First-principles data

With LAK with a full core hole on r2SCAN geometries, we obtain for an O atom (neighbours In at 2.19 Å (which has 4 O), In at 2.20 Å (5 O), In at 2.21 Å (6 O), In at 2.24 Å (5 O); 2.76 Å from the defect) at an O vacancy (charge 0; the missing O was bonded to 2 In and 1 Ga; nearest metals Ga at 1.7 Å, In at 1.9 Å, In at 2.0 Å, Ga at 3.7 Å and In at 3.7 Å) in amorphous In-Ga-O with In:Ga = 1:1 (remark: such values missed their lab check; a learned potential made the glass; the structure isn't a minimum in HSE06) a defect-induced shift of the same atom's O K-edge onset of -0.43 eV and a centre-of-gravity shift of the O K-edge absorption spectrum with respect to the same atom in the defect-free cell of -0.06 eV.

With r2SCAN with half a core hole, we obtain for an O atom (of a hydroxyl; neighbours Zn at 2.16 Å (which has 5 O), In at 2.20 Å (6 O), In at 2.26 Å (6 O); H at 0.977 Å; 0.98 Å from the defect) at interstitial H (charge +1; as a hydroxyl; nearest metals Zn at 2.5 Å, Zn at 2.5 Å, In at 2.6 Å, Zn at 2.7 Å and In at 2.7 Å) in amorphous mixed oxide of indium, gallium and zinc in the atomic proportions 1:1:4 (remark: such values missed their lab check; a learned potential made the glass; includes a lasting rearrangement of the glass) a defect-induced shift of the same atom's O K-edge onset of 1.89 eV and a centre-of-gravity shift of the O K-edge absorption spectrum with respect to the same atom in the defect-free cell of 1.54 eV.

Calculations on an O atom (neighbours Ga at 1.87 Å (which has 4 O), Ga at 1.88 Å (4 O), Zn at 2.16 Å (5 O); 1.51 Å from the defect) at an O vacancy (charge +2; the missing O was bonded to 2 In, 1 Ga and 1 Zn; nearest metals Zn at 1.9 Å, Ga at 2.0 Å, In at 2.4 Å, In at 2.6 Å and Ga at 3.3 Å) in amorphous In-Ga-Zn oxide (In:Ga:Zn = 2:1:2) with r2SCAN with a full core hole (remark: such values missed their lab check; a learned potential made the glass) yield a defect-induced shift of the same atom's O K-edge onset of -0.46 eV and a centre-of-gravity shift of the O K-edge absorption spectrum with respect to the same atom in the defect-free cell of -0.65 eV.

Calculations on an O atom (neighbours Ga at 1.82 Å (which has 4 O), Ga at 1.87 Å (5 O), Ga at 1.94 Å (5 O); 3.14 Å from the defect) at an O vacancy (charge +2; the missing O was bonded to 3 Ga; nearest metals Ga at 1.8 Å, Ga at 2.2 Å, Ga at 2.4 Å, Ga at 2.4 Å and Ga at 3.2 Å) in Ga2O3 with an amorphous structure with r2SCAN with a full core hole (remark: such values missed their lab check; a learned potential made the glass; includes a lasting rearrangement of the glass) yield a defect-induced shift of the same atom's O K-edge onset of 0.65 eV and a centre-of-gravity shift of the O K-edge absorption spectrum with respect to the same atom in the defect-free cell of 0.55 eV.

With r2SCAN with half a core hole, we obtain for an O atom (of a hydroxyl; neighbours In at 2.17 Å (which has 5 O), In at 2.29 Å (6 O), In at 2.37 Å (6 O); H at 0.986 Å; 0.99 Å from the defect) at interstitial H (charge +1; as a hydroxyl; nearest metals In at 2.5 Å, Ga at 2.7 Å, In at 2.7 Å, In at 2.8 Å and In at 3.1 Å) in amorphous mixed oxide of indium, gallium and zinc in the atomic proportions 2:1:1 (remark: such values missed their lab check; a learned potential made the glass) a defect-induced shift of the same atom's O K-edge onset of 1.92 eV and a centre-of-gravity shift of the O K-edge absorption spectrum with respect to the same atom in the defect-free cell of 1.45 eV.

With r2SCAN with half a core hole, we obtain for an O atom (neighbours Ga at 1.89 Å (which has 4 O), Zn at 2.17 Å (4 O), In at 2.18 Å (5 O), In at 2.32 Å (5 O); 2.42 Å from the defect) at an O vacancy (charge +2; the missing O was bonded to 2 In, 1 Ga and 1 Zn; nearest metals Zn at 1.9 Å, In at 2.3 Å, In at 2.5 Å, Ga at 2.5 Å and Ga at 3.6 Å) in amorphous mixed oxide of indium, gallium and zinc in the atomic proportions 10:1:1 (remark: such values missed their lab check; a learned potential made the glass) a defect-induced shift of the same atom's O K-edge onset of -0.03 eV and a centre-of-gravity shift of the O K-edge absorption spectrum with respect to the same atom in the defect-free cell of -0.35 eV.

With r2SCAN with a full core hole, we obtain for an O atom (of a hydroxyl; neighbours Ga at 1.90 Å (which has 4 O), In at 2.17 Å (5 O); H at 0.981 Å; 0.98 Å from the defect) at interstitial H (charge +1; as a hydroxyl; nearest metals Ga at 2.5 Å, Ga at 2.6 Å, In at 2.6 Å, Ga at 2.9 Å and Zn at 3.1 Å) in InGaZnO4 with an amorphous structure (remark: such values missed their lab check; a learned potential made the glass) a defect-induced shift of the same atom's O K-edge onset of 2.80 eV and a centre-of-gravity shift of the O K-edge absorption spectrum with respect to the same atom in the defect-free cell of 1.05 eV.

Calculations on an O atom (neighbours Ga at 1.86 Å (which has 4 O), Zn at 2.03 Å (4 O), Zn at 2.07 Å (4 O), In at 2.30 Å (4 O); 2.62 Å from the defect) at an O vacancy (charge 0; the missing O was bonded to 1 In, 1 Ga and 2 Zn; nearest metals Ga at 1.6 Å, In at 1.7 Å, Zn at 2.4 Å, Zn at 2.5 Å and Zn at 3.5 Å) in amorphous mixed oxide of indium, gallium and zinc in the atomic proportions 4:1:1 with r2SCAN with a full core hole (remark: such values missed their lab check; a learned potential made the glass) yield a defect-induced shift of the same atom's O K-edge onset of 0.04 eV and a centre-of-gravity shift of the O K-edge absorption spectrum with respect to the same atom in the defect-free cell of 0.17 eV.

Calculations on an O atom (neighbours In at 2.16 Å (which has 5 O), In at 2.27 Å (5 O), In at 2.29 Å (6 O), In at 2.38 Å (6 O); 2.02 Å from the defect) at an O vacancy (charge +2; the missing O was bonded to 3 In and 1 Ga; nearest metals In at 2.0 Å, In at 2.4 Å, In at 2.7 Å, Ga at 2.9 Å and In at 3.2 Å) in amorphous mixed oxide of indium, gallium and zinc in the atomic proportions 4:2:3 with r2SCAN with a full core hole (remark: such values missed their lab check; a learned potential made the glass) yield a defect-induced shift of the same atom's O K-edge onset of -0.24 eV and a centre-of-gravity shift of the O K-edge absorption spectrum with respect to the same atom in the defect-free cell of -0.38 eV.

Calculations on an O atom (of a hydroxyl; neighbours Zn at 1.94 Å (which has 4 O), Zn at 2.11 Å (4 O), In at 2.30 Å (6 O); H at 0.975 Å; 0.98 Å from the defect) at interstitial H (charge +1; as a hydroxyl; nearest metals Zn at 2.3 Å, Zn at 2.5 Å, Zn at 2.5 Å, In at 2.6 Å and In at 2.7 Å) in amorphous mixed oxide of indium, gallium and zinc in the atomic proportions 3:1:2 with r2SCAN with half a core hole (remark: such values missed their lab check; a learned potential made the glass) yield a defect-induced shift of the same atom's O K-edge onset of 2.14 eV and a centre-of-gravity shift of the O K-edge absorption spectrum with respect to the same atom in the defect-free cell of 1.41 eV.

Calculations on an O atom (neighbours Ga at 1.82 Å (which has 4 O), In at 2.08 Å (5 O), In at 2.13 Å (5 O); 2.39 Å from the defect) at an O vacancy (charge +2; the missing O was bonded to 4 In; nearest metals In at 2.4 Å, In at 2.5 Å, In at 2.6 Å, In at 3.1 Å and In at 3.2 Å) in amorphous In-Ga-O with In:Ga = 3:1 with LAK with a full core hole on r2SCAN geometries (remark: such values missed their lab check; a learned potential made the glass; includes a lasting rearrangement of the glass) yield a defect-induced shift of the same atom's O K-edge onset of -0.26 eV and a centre-of-gravity shift of the O K-edge absorption spectrum with respect to the same atom in the defect-free cell of -0.33 eV.

Calculations on an O atom (of a hydroxyl; neighbours Ga at 1.89 Å (which has 4 O), Zn at 2.00 Å (4 O); H at 0.969 Å; 0.97 Å from the defect) at interstitial H (charge +1; as a hydroxyl; nearest metals Ga at 2.4 Å, Zn at 2.4 Å, Ga at 2.6 Å, In at 2.9 Å and Ga at 3.1 Å) in amorphous mixed oxide of indium, gallium and zinc in the atomic proportions 1:3:6 with r2SCAN with a full core hole (remark: such values missed their lab check; a learned potential made the glass) yield a defect-induced shift of the same atom's O K-edge onset of 2.21 eV and a centre-of-gravity shift of the O K-edge absorption spectrum with respect to the same atom in the defect-free cell of 0.86 eV.

With r2SCAN with a full core hole, we obtain for an O atom (of a hydroxyl; neighbours Zn at 2.13 Å (which has 4 O), In at 2.17 Å (5 O), In at 2.39 Å (5 O); H at 1.018 Å; 1.02 Å from the defect) at interstitial H (charge +1; as a hydroxyl; nearest metals In at 2.5 Å, Zn at 2.5 Å, In at 2.7 Å, In at 2.7 Å and Zn at 2.7 Å) in amorphous In-Ga-Zn oxide (In:Ga:Zn = 1:1:2) (remark: such values missed their lab check; a learned potential made the glass) a defect-induced shift of the same atom's O K-edge onset of 1.83 eV and a centre-of-gravity shift of the O K-edge absorption spectrum with respect to the same atom in the defect-free cell of 0.80 eV.

Calculations on an O atom (neighbours Zn at 2.00 Å (which has 5 O), In at 2.03 Å (5 O), In at 2.05 Å (4 O); 2.31 Å from the defect) at an O vacancy (charge +2; the missing O was bonded to 2 In and 2 Zn; nearest metals In at 2.1 Å, Zn at 2.6 Å, Zn at 2.6 Å, In at 2.7 Å and Zn at 3.2 Å) in amorphous In-Zn oxide (In:Zn = 1:3) with r2SCAN with half a core hole (remark: such values missed their lab check; a learned potential made the glass; includes a lasting rearrangement of the glass) yield a defect-induced shift of the same atom's O K-edge onset of -1.07 eV and a centre-of-gravity shift of the O K-edge absorption spectrum with respect to the same atom in the defect-free cell of 0.03 eV.

With r2SCAN with half a core hole, we obtain for an O atom (neighbours In at 2.16 Å (which has 5 O), In at 2.16 Å (5 O), In at 2.23 Å (5 O), In at 2.28 Å (5 O); 2.29 Å from the defect) at an O vacancy (charge +2; the missing O was bonded to 4 In; nearest metals In at 2.2 Å, In at 2.4 Å, In at 2.4 Å, In at 2.7 Å and In at 4.0 Å) in In2O3 with an amorphous structure (remark: such values missed their lab check; a learned potential made the glass) a defect-induced shift of the same atom's O K-edge onset of 0.12 eV and a centre-of-gravity shift of the O K-edge absorption spectrum with respect to the same atom in the defect-free cell of -0.39 eV.

With r2SCAN with a full core hole, we obtain for an O atom (neighbours Zn at 2.07 Å (which has 4 O), In at 2.13 Å (5 O), In at 2.14 Å (5 O), In at 2.14 Å (5 O); 2.26 Å from the defect) at an O vacancy (charge +2; the missing O was bonded to 4 In; nearest metals In at 2.3 Å, In at 2.3 Å, In at 2.3 Å, In at 2.5 Å and In at 3.3 Å) in amorphous In-Zn oxide (In:Zn = 1:1) (remark: such values missed their lab check; a learned potential made the glass; the structure isn't a minimum in HSE06; includes a lasting rearrangement of the glass) a defect-induced shift of the same atom's O K-edge onset of -0.10 eV and a centre-of-gravity shift of the O K-edge absorption spectrum with respect to the same atom in the defect-free cell of -0.08 eV.

Calculations on an O atom (neighbours Ga at 1.88 Å (which has 4 O), Zn at 2.03 Å (4 O), Zn at 2.05 Å (4 O); 3.58 Å from the defect) at an O vacancy (charge +2; the missing O was bonded to 1 In and 2 Ga; nearest metals In at 1.8 Å, Ga at 2.1 Å, Ga at 2.9 Å, Zn at 3.2 Å and Ga at 3.3 Å) in amorphous mixed oxide of indium, gallium and zinc in the atomic proportions 1:2:1 with r2SCAN with a full core hole (remark: such values missed their lab check; a learned potential made the glass) yield a defect-induced shift of the same atom's O K-edge onset of 0.05 eV and a centre-of-gravity shift of the O K-edge absorption spectrum with respect to the same atom in the defect-free cell of -0.61 eV.

With r2SCAN with a full core hole, we obtain for an O atom (neighbours Ga at 1.84 Å (which has 4 O), In at 2.19 Å (6 O), In at 2.28 Å (6 O), Zn at 2.35 Å (5 O); 2.68 Å from the defect) at an O vacancy (charge +2; the missing O was bonded to 2 In and 1 Zn; nearest metals Zn at 2.2 Å, In at 2.3 Å, In at 2.7 Å, Zn at 3.2 Å and In at 3.3 Å) in amorphous In-Ga-Zn oxide (In:Ga:Zn = 5:1:3) (remark: such values missed their lab check; a learned potential made the glass) a defect-induced shift of the same atom's O K-edge onset of -0.10 eV and a centre-of-gravity shift of the O K-edge absorption spectrum with respect to the same atom in the defect-free cell of -0.15 eV.